At the WC level, a thin film exposing the (001) face of MoNi (~11 Å thick ({001} of the parent tetragonal lattice), outermost Mo replaced by Mn) shows a net spin moment of 1.1 Bohr magnetons per atom.